Within PET-OMAD-S (machine-learned potential), Mg6ZnS2Se5 (No. 160) is found to have an isotropic shear modulus μ (Hill approximation) of 15.17 GPa, a Young's modulus (Voigt–Reuss–Hill average) of 41.36 GPa, a C11 of 75.18 GPa, a C12 of 39.97 GPa, a C13 of 35.19 GPa and a C33 of 82.54 GPa.
Sb3InSe2S2Te2 (No. 8) was studied in PET-OMat-S+D3(BJ) (machine-learned potential), where its isotropic shear modulus μ (Hill approximation) equals 16.66 GPa, its Young's modulus (Voigt–Reuss–Hill average) equals 43.24 GPa and its ν (Hill average) equals 0.298.
Mg6Se2TeS3 (No. 1) was studied in r2SCAN meta-GGA, where its isotropic shear modulus μ (Hill approximation) equals 18.51 GPa, its Young's modulus (Voigt–Reuss–Hill average) equals 49.59 GPa, its ν (Hill average) equals 0.340, its aggregate compressional wave velocity VP equals 5.159 km/s and its polycrystalline transverse sound velocity equals 2.542 km/s.
antiperovskite Mg3NBi was studied in GAM, where its isotropic shear modulus μ (Hill approximation) equals 44.96 GPa, its Young's modulus (Voigt–Reuss–Hill average) equals 109.2 GPa, its C11 equals 103.5 GPa, its C12 equals 43.98 GPa, its C44 equals 59.28 GPa and its ν (Hill average) equals 0.215.
NbRhCo4 (No. 216) was studied in r2SCAN meta-GGA (remark: doubtful), where its isotropic shear modulus μ (Hill approximation) equals 84.74 GPa, its Young's modulus (Voigt–Reuss–Hill average) equals 225.6 GPa, its C11 equals 328.2 GPa, its C12 equals 170.1 GPa, its C44 equals 88.72 GPa and its ν (Hill average) equals 0.331.
Within SevenNet-l3i5 (machine-learned potential), IrRuPt2O8 (No. 71) is found to have an isotropic shear modulus μ (Hill approximation) of 86.72 GPa, a Young's modulus (Voigt–Reuss–Hill average) of 232.4 GPa, a highest Γ-point phonon frequency of the simulation cell of 751.0 cm-1, a ν (Hill average) of 0.340, an aggregate compressional wave velocity VP of 5.983 km/s and a polycrystalline transverse sound velocity of 2.945 km/s.
HfV3P2 (No. 107) was studied in MACE-MPA-0 (machine-learned potential), where its isotropic shear modulus μ (Hill approximation) equals 70.05 GPa, its Young's modulus (Voigt–Reuss–Hill average) equals 181.6 GPa, its C11 equals 188.5 GPa, its C12 equals 136.8 GPa, its C13 equals 104.1 GPa and its C33 equals 275.4 GPa.
AuBi3O6 (No. 10) was studied in DFT (PBEsol), where its isotropic shear modulus μ (Hill approximation) equals 28.73 GPa, its Young's modulus (Voigt–Reuss–Hill average) equals 77.82 GPa, its ν (Hill average) equals 0.354, its aggregate compressional wave velocity VP equals 3.566 km/s and its polycrystalline transverse sound velocity equals 1.694 km/s.
BaMgCu2 (No. 166) was studied in PET-OMat-S (machine-learned potential), where its isotropic shear modulus μ (Hill approximation) equals 14.32 GPa, its Young's modulus (Voigt–Reuss–Hill average) equals 38.06 GPa, its C11 equals 69.71 GPa, its C12 equals 39.87 GPa, its C13 equals 18.89 GPa and its C33 equals 50.96 GPa.
Within DFT (PBEsol), zirconium carbosulfide (Zr2CS) (No. 160) is found to have an isotropic shear modulus μ (Hill approximation) of 126.4 GPa, a Young's modulus (Voigt–Reuss–Hill average) of 307.5 GPa, a C11 of 325.5 GPa, a C12 of 90.65 GPa, a C13 of 113.0 GPa and a C33 of 342.7 GPa.
Li2TlAsS4 (No. 121) was studied in PET-MAD-S 1.6 (machine-learned potential), where its isotropic shear modulus μ (Hill approximation) equals 13.89 GPa, its Young's modulus (Voigt–Reuss–Hill average) equals 36.25 GPa, its C11 equals 56.18 GPa, its C12 equals 29.82 GPa, its C13 equals 20.12 GPa and its C33 equals 36.84 GPa.
Within SevenNet-0 (machine-learned potential), Ba2InO4 (I4/mmm) is found to have an isotropic shear modulus μ (Hill approximation) of 38.30 GPa, a Young's modulus (Voigt–Reuss–Hill average) of 99.76 GPa, a C11 of 131.2 GPa, a C12 of 49.37 GPa, a C13 of 59.49 GPa and a C33 of 165.7 GPa.
SrPbWO6 (No. 149) was studied in PET-OMat-S (machine-learned potential), where its isotropic shear modulus μ (Hill approximation) equals 31.04 GPa, its Young's modulus (Voigt–Reuss–Hill average) equals 82.17 GPa, its C11 equals 168.0 GPa, its C12 equals 99.81 GPa, its C13 equals 43.33 GPa and its C33 equals 77.10 GPa.
LiYRhP (No. 216) was studied in PET-MAD-S 1.6 (machine-learned potential), where its isotropic shear modulus μ (Hill approximation) equals 9.34 GPa, its Young's modulus (Voigt–Reuss–Hill average) equals 27.33 GPa, its C11 equals 133.0 GPa, its C12 equals 118.2 GPa, its C44 equals 10.92 GPa and its ν (Hill average) equals 0.463.
Within PET-OMAD-S (machine-learned potential), Be2Sn2PAs3 (No. 5) is found to have an isotropic shear modulus μ (Hill approximation) of 38.90 GPa, a Young's modulus (Voigt–Reuss–Hill average) of 97.57 GPa, a ν (Hill average) of 0.254, an aggregate compressional wave velocity VP of 4.866 km/s, a polycrystalline transverse sound velocity of 2.793 km/s and an elastic Debye temperature θD of 333.3 K.
Within PET-OMAD-S+D3(BJ) (machine-learned potential), BaCa3S4 (No. 65) is found to have an isotropic shear modulus μ (Hill approximation) of 35.85 GPa, a Young's modulus (Voigt–Reuss–Hill average) of 89.35 GPa, a highest Γ-point phonon frequency of the simulation cell of 284.6 cm-1, a ν (Hill average) of 0.246, an aggregate compressional wave velocity VP of 5.629 km/s and a polycrystalline transverse sound velocity of 3.267 km/s.
Within DFT (PBEsol), Cd2GeSiAs4 (No. 82) is found to have an isotropic shear modulus μ (Hill approximation) of 30.55 GPa, a Young's modulus (Voigt–Reuss–Hill average) of 79.04 GPa, a C11 of 94.66 GPa, a C12 of 49.06 GPa and a C13 of 51.14 GPa.
Within MACE-MPA-0 (machine-learned potential), NbIrSn (F-43m) is found to have an isotropic shear modulus μ (Hill approximation) of 60.47 GPa, a Young's modulus (Voigt–Reuss–Hill average) of 161.3 GPa, a C11 of 229.6 GPa, a C12 of 127.8 GPa, a C44 of 67.84 GPa and a ν (Hill average) of 0.334.
Within DFT (PBEsol), LiAgTaNbO6 (No. 146) is found to have an isotropic shear modulus μ (Hill approximation) of 55.50 GPa, a Young's modulus (Voigt–Reuss–Hill average) of 145.9 GPa, a C11 of 205.4 GPa, a C12 of 85.59 GPa, a C13 of 92.05 GPa and a C33 of 231.8 GPa.
Ba2ScAlO5 (No. 74) was studied in MACE-MPA-0 (machine-learned potential), where its isotropic shear modulus μ (Hill approximation) equals 63.41 GPa, its Young's modulus (Voigt–Reuss–Hill average) equals 158.7 GPa, its ν (Hill average) equals 0.252, its aggregate compressional wave velocity VP equals 6.112 km/s, its polycrystalline transverse sound velocity equals 3.522 km/s and its elastic Debye temperature θD equals 468.0 K.
MoSiC2 (No. 31) was studied in MACE-MPA-0 (machine-learned potential) (remark: doubtful: the cell is unstable against strain in DFT), where its isotropic shear modulus μ (Hill approximation) equals 73.31 GPa, its Young's modulus (Voigt–Reuss–Hill average) equals 189.4 GPa, its ν (Hill average) equals 0.292, its aggregate compressional wave velocity VP equals 6.863 km/s, its polycrystalline transverse sound velocity equals 3.719 km/s and its elastic Debye temperature θD equals 545.9 K.
Ti5Pt3 (P4/mmm) was studied in PET-OMat-S (machine-learned potential), where its isotropic shear modulus μ (Hill approximation) equals 44.65 GPa, its Young's modulus (Voigt–Reuss–Hill average) equals 122.3 GPa, its C11 equals 191.4 GPa, its C12 equals 158.1 GPa, its C13 equals 130.4 GPa and its C33 equals 192.8 GPa.
Within PET-MAD-S 1.6 (machine-learned potential), RbAgSe (No. 194) is found to have an isotropic shear modulus μ (Hill approximation) of 17.65 GPa, a Young's modulus (Voigt–Reuss–Hill average) of 44.57 GPa, a C11 of 73.52 GPa, a C12 of 29.85 GPa, a C13 of 15.04 GPa and a C33 of 37.28 GPa.
CdHgZnTe3 (No. 44) was studied in Stillinger-Weber (force field), where its isotropic shear modulus μ (Hill approximation) equals 17.77 GPa, its Young's modulus (Voigt–Reuss–Hill average) equals 47.21 GPa, its ν (Hill average) equals 0.328, its aggregate compressional wave velocity VP equals 3.244 km/s, its polycrystalline transverse sound velocity equals 1.641 km/s and its elastic Debye temperature θD equals 172.7 K.
Within DFT (PBEsol), Sn3SeTe2 (No. 164) is found to have an isotropic shear modulus μ (Hill approximation) of 31.28 GPa, a Young's modulus (Voigt–Reuss–Hill average) of 77.71 GPa, a C11 of 90.75 GPa, a C12 of 23.42 GPa, a C13 of 37.96 GPa and a C33 of 72.15 GPa.
NaLi2P (No. 160) was studied in DFT (PBEsol), where its isotropic shear modulus μ (Hill approximation) equals 19.05 GPa, its Young's modulus (Voigt–Reuss–Hill average) equals 45.92 GPa, its C11 equals 86.63 GPa, its C12 equals 16.76 GPa and its C13 equals 2.17 GPa.
Within PET-OMat-S (machine-learned potential), BeCd3ZnTe5 (No. 160) is found to have an isotropic shear modulus μ (Hill approximation) of 16.29 GPa, a Young's modulus (Voigt–Reuss–Hill average) of 42.80 GPa, a C11 of 58.89 GPa, a C12 of 26.50 GPa, a C13 of 24.61 GPa and a C33 of 77.96 GPa.
Within SevenNet-l3i5 (machine-learned potential), Ti4CoAg (No. 123) is found to have an isotropic shear modulus μ (Hill approximation) of 34.30 GPa, a Young's modulus (Voigt–Reuss–Hill average) of 95.15 GPa, a C11 of 199.8 GPa, a C12 of 124.4 GPa, a C13 of 128.5 GPa and a C33 of 138.9 GPa.
LaNiCu2 (R-3m) was studied in SevenNet-0 (machine-learned potential), where its isotropic shear modulus μ (Hill approximation) equals 26.61 GPa, its Young's modulus (Voigt–Reuss–Hill average) equals 72.44 GPa, its C11 equals 154.5 GPa, its C12 equals 82.01 GPa, its C13 equals 54.92 GPa and its C33 equals 111.1 GPa.
In4AsSb3 (No. 115) was studied in r2SCAN meta-GGA, where its isotropic shear modulus μ (Hill approximation) equals 22.94 GPa, its Young's modulus (Voigt–Reuss–Hill average) equals 59.06 GPa, its C11 equals 81.44 GPa, its C12 equals 22.26 GPa, its C13 equals 35.90 GPa and its C33 equals 66.14 GPa.
Within DFT (PBEsol), CdHg3SSe3 (Pm) is found to have an isotropic shear modulus μ (Hill approximation) of 14.27 GPa, a Young's modulus (Voigt–Reuss–Hill average) of 39.28 GPa, a highest Γ-point phonon frequency of the simulation cell of 257.1 cm-1, an energy relative to the composition-weighted average of Cd4SSe3 and Hg4SSe3 in their Pm forms of 2.235 meV per atom, a ν (Hill average) of 0.377 and an aggregate compressional wave velocity VP of 3.133 km/s.
Sn2Sb2Te2Se3 (Cm) was studied in DFT (PBEsol), where its isotropic shear modulus μ (Hill approximation) equals 20.08 GPa, its Young's modulus (Voigt–Reuss–Hill average) equals 51.25 GPa, its ν (Hill average) equals 0.276, its aggregate compressional wave velocity VP equals 3.242 km/s, its polycrystalline transverse sound velocity equals 1.803 km/s and its elastic Debye temperature θD equals 194.4 K.